Computed values

NiZn2Ba (R-3m) / MACE-MPA-0 (machine-learned potential) / wavenumber of the lowest-lying optical phonon at the Brillouin zone centre (negative if imaginary) 44.52 1/cm